hexagonal LaPt3Ga2 (P6/mmm, No. 191) was studied in WC, where its density of states within about 0.2 eV of the Fermi level equals 0.357 states/eV per atom. Within HSE06@PBE, rhombohedral Li8HfO6 (R-3, No. 148) (biaxially strained by +2.4% in the (0001) plane) is found to have a calculated band gap of 7.05 eV. monoclinic PbNiCo2O4 (P2/m, No. 10) was studied in PET-MAD-S 1.6 (machine-learned potential), where its shear modulus (Hill average) equals 82.84 GPa and its Young's modulus (Hill average) equals 217.0 GPa. Within SevenNet-0 (machine-learned potential), tetragonal NiAgCo2 (P4mm, No. 99) is found to have a volume of 12.5 Å³ per atom.